{"compound": "monoclinic ZnN6", "space_group": "C2", "method": "GGA-PBEsol", "hole mass (harmonic mean over directions) [m_e]": 1.768}
{"compound": "tetragonal Hf4N2O5", "space_group": "I4cm", "method": "WC", "hole mass (harmonic mean over directions) [m_e]": 1.666}